[rev-vdW-DF2] CH3CH* dissociation into CH3* and CH* on the Ni/Si-terminated NiSi(111) surface (remark: this method missed its lab check): ETS − EIS, with the adsorbed reactant as initial state = 1.95 eV
[optB88-vdW//rev-vdW-DF2] decomposition of chemisorbed or physisorbed TiBr2 to surface-bound TiBr and Br on N/Ti-terminated TiN(100) (remark: the same calculation in rev-vdW-DF2 missed its lab check): ETS − EIS, with the adsorbed reactant as initial state = 1.41 eV